First-principles data

Within PET-OMat-S (machine-learned potential), Ge5C3 (space group Cm) (remark: without LO-TO splitting) is found to have a top zone-centre optical mode of 923 cm-1.